Computed values

Electrons in LaGa3(BO3)4 [R32] was studied in HSE06 + spin-orbit coupling, where its thermoelectric power at 300 K and a carrier density of 1e+18 cm⁻³ equals -475 μV K⁻¹, its thermoelectric power at 300 K and a carrier density of 1e+19 cm⁻³ equals -287 μV K⁻¹, its thermoelectric power at 300 K and a carrier density of 1e+20 cm⁻³ equals -150 μV K⁻¹ and its thermoelectric power at 300 K and a carrier density of 1e+21 cm⁻³ equals -47 μV K⁻¹.